Simulation summary

At the DFT-HSE06 level, neutral Ge_Sn in SnGeO₄ in Pnc2 (24 atoms/cell) shows a computed largest eigenvalue gap in the neighborhood of the Fermi level of 2.880 eV and a computed electronic gap between occupied and empty levels of 2.880 eV.
At the RPBE level, the (001) surface of diamond-cubic Ge in Fd-3m (10.0 Å film, hydrogen-capped) shows an IP of 4.76 eV.
At the DFT (LDA) level, a B2 CoSi(110) slab (film thickness 9.7 Å) shows a DOS within ~0.2 eV of EF of 0.769 states/eV per atom, a spin polarization near the Fermi level of -2.89 % and a highest spin moment of any atom of 0.346 Bohr magnetons.
According to DFT (LDA), Zn substituting for Cu in AgCuAl6 in P4/mmm (1 in 4) has a DOS within ~0.4 eV of EF of 0.353 states/eV per atom.
According to PW91, Ta2O5 in Cmmm has a computed bandgap of 2.19 eV. Experimentally, Ta2O5 (phase not stated) has a band gap of 4.0 eV.
At the DFT-HSE06 level, a BVS₄(100) slab in I4̄ (film thickness 5.1 Å) shows an electron affinity χ of 4.82 eV.
According to PET-OMAD-S (machine-learned potential), orthorhombic GeS in Pnma (remark: doubtful: it includes the strain energy of another functional's geometry) has a ΔEf of -0.31 eV per atom. Experiment gives it a formation enthalpy of -69 kJ/mol, or -0.358 eV/atom (298 K).
At the optB88-vdW level, a CdHgTe₂(112̄0) slab in P3m1 (film thickness 6.8 Å) shows an electron affinity χ of 3.68 eV.
At the MACE-MPA-0 (machine-learned potential) level, Hf₂ZrSnO₈ in I4̄2m shows a highest Γ-point phonon frequency of the simulation cell of 695.5 cm-1.
According to revTPSS, Pb2ZrRuO6 in I4/m has a DOS within ~0.4 eV of EF of 0.278 states/eV per atom, a spin polarization near the Fermi level of -71.29 % and a highest spin moment of any atom of 1.389 Bohr magnetons.
According to DFT-PBE, a freestanding sheet of Sn₂ZrPtS₈ has an IP of 6.45 eV.
According to MACE-MPA-0+D3(BJ) (machine-learned potential), Al₂Ga₂SbAs₃ in Cmm2 has a polycrystalline longitudinal sound velocity of 4.910 km s⁻¹, a S-wave velocity of the polycrystalline material of 2.579 km s⁻¹ and a θD from the mean sound velocity of 297.1 K.
At the MACE-MPA-0 (machine-learned potential) level, a θ-Al₂O₃(100) slab in C2/m (film thickness 17.4 Å) shows a surface energy γ of 0.63 J/m². In the lab, Al2O3 (phase not stated) shows a mean surface energy of 0.905 J/m² (polycrystal).
At the WC level, BaAlGe in P6̄m2 (with +2.25% equibiaxial strain parallel to (0001) in the ordered crystal's frame) shows a DOS within ~0.4 eV of EF of 0.548 states/eV per atom.
According to DFT (LDA), Al_Si in ZnSiN₂ in R3m (1 in every 7 substituted) (remark: doubtful: it includes the strain energy of another functional's geometry) has a ΔE_sub of -0.71 eV.
According to DFT-PBEsol, a HfSnO₄(010) slab in Cmmm (film thickness 6.8 Å) has a surface energy γ of 1.07 J/m².
According to SevenNet-0 (machine-learned potential), an AlB2-type MgB₂(112̄0) slab (film thickness 7.6 Å) has a surface energy γ of 2.22 J/m².
According to SCAN, an antifluorite Li₂Se(111) slab in Fm3̄m (film thickness 10.3 Å) has a computed lowest direct bandgap of 3.769 eV.
According to PET-OMat-S (machine-learned potential), CoSBr in Pmmn (remark: doubtful: it includes the strain energy of another functional's geometry) has a ΔEf of -0.47 eV per atom.
At the r²SCAN+D4 level, a SrCa(110) slab in P4/mmm (film thickness 8.6 Å) (remark: doubtful: it includes the strain energy of another functional's geometry) shows a surface energy γ of 0.44 J/m².
At the DFT (LDA) level, Cd₂Al₄Se₃S₅ in Cm shows a theoretical density of 4.332 g cm⁻³, an average nearest-neighbor distance of 2.448 angstrom, an a of 12.70 angstrom, a length of lattice vector b of 7.359 angstrom, a c of 7.329 angstrom and a lattice angle β of the conventional cell of 125.2 °.
According to revPBE, a Nb₂WVO₈(010) slab in Cmm2 (film thickness 3.4 Å) (remark: not the ground state; doubtful: it includes the strain energy of another functional's geometry) has a surface energy γ of 0.90 J/m².
According to WC, a (100)-oriented film of NbMnGe₄ (~8 Å thick ({001} of the parent tetragonal lattice)) has a DOS within ~0.2 eV of EF of 0.706 states/eV per atom, a spin polarization near the Fermi level of 3.70 % and a highest spin moment of any atom of 2.071 Bohr magnetons.
According to DFT (LDA), SnGe5N8 in R-3m has an a of 5.867 angstrom and a c of 14.49 angstrom.